Computed values

Pd₅PtBi₂ (Pbam, no. 55)
functional: r2SCAN
states at the Fermi level per eV per atom of its element (Pd 4d): 0.72
states at the Fermi level per eV per atom of its element (Pt 5d): 0.69
states at the Fermi level per eV per atom of its element (Bi 6s): 0.068
states at the Fermi level per eV per atom of its element (Bi 6p): 1.05

Cu₃Sc₄Te₈ (Imm2, no. 44)
functional: r²SCAN+rVV10
states at the Fermi level per eV per atom of its element (Cu 3d): 0.20
states at the Fermi level per eV per atom of its element (Sc 3d): 0.11
states at the Fermi level per eV per atom of its element (Te 5s): 0.003
states at the Fermi level per eV per atom of its element (Te 5p): 0.30